crystal, symmetry, system, theory, remark, "E_seg per Si atom (bulk → relaxed cleavage surface, negative values weaken cohesion) [eV]", relative shift of the relaxed separation work from the pure-crystal value [%]
platinum (Pt), "Fm-3m, No. 225", "cleavage along a (111) plane doped with Si at Pt sites, 3.72 Si per nm² or 1 per 4 primitive cells of the plane, neutral cell, cut between atomic planes 2.27 Å apart", r2SCAN meta-GGA, "this method missed its lab check; a lower, probably false magnetic state was set aside", -0.66, -11.6
Ru, P63/mmc, "cleavage through a sheet of Si on Ru sites in the (0001) plane, 3.95 Si per nm² or 1 per 4 primitive cells of the plane, neutral cell, cut between atomic planes 2.13 Å apart", PBEsol on rescaled r2SCAN geometries, the same calculation in r2SCAN missed its lab check; may be of another magnetic state, -1.03, -10.7